BEEF-vdW on rev-vdW-DF2 geometries predicts that an ordered monolayer of the thiol C10H5F17S (R-SH → RS* + H*, R = 1H,1H,2H,2H-perfluorodecyl, H* on a surface anion) on bare α-Al2O3(0001) (3.41 molecules per nm², 2 per cell) (remark: this kind of calculation missed its lab check; such changes were mostly too negative) has a WF shift vs. uncoated substrate (flat-band vacuum-level step) of 0.99 eV.